DFT results

Within LAK on r2SCAN geometries, Si3Ge:Al (P-4m2, [Al] = 3.8×10²⁰ cm⁻³, 1.04% of Si sites) (ordered alloy, periodic array of neutral dopants, site beside 2 Si and 2 Ge, at the undoped r2SCAN lattice, site symmetry mm2, no spin-orbit coupling) (remark: the same calculation in HSE06 missed its lab check; another form is close in energy, and other methods may prefer it) is found to have a rigid-band optical mass of the undoped host at the same hole density of 0.340 m_e and a bare plasma energy for the same number of holes in the rigid bands of the undoped host of 1.24 eV.